First-principles data

Q: What does LDA give for Ni3Fe (C2/m, #12)?
A: The calculated band gap is 0.0 eV.

Task: estimate the rVV10 result for CdHg4ZnSe6 (Cm, #8) (remark: doubtful: it includes the strain energy of another functional's geometry).
Answer: formation enthalpy -0.2 eV atom⁻¹

Task: estimate the rev-vdW-DF2 result for WMoSe2Te2 (P3m1, #156) (-1.5% uniaxial strain along [11-20]).
Answer: calculated minimum direct energy gap 1.182 eV

Q: What does PBEsol give for body-centered cubic titanium?
A: The density of states within about 0.2 eV of the Fermi energy is 2.167 states/eV per atom and the average v_F is 3.133 10⁵ m/s.